DFT results

amorphous oxide of In and Zn in the atomic ratio 5:1, In atom (bonded to 5 O and 1 H; to 5 O without the defect; 2.24 Å from the defect) at an O vacancy holding one H (charge +1; as H on metal; the missing O was bonded to 3 In; nearest metals In at 2.0 Å, In at 2.0 Å, In at 2.2 Å, Zn at 3.3 Å and In at 3.6 Å)
functional: DFT-r2SCAN
remark: such values missed their lab check, which had only other elements; a learned potential made the glass
QCC C_Q for In-115: 376 MHz
asymmetry parameter of the nuclear quadrupole interaction: 0.48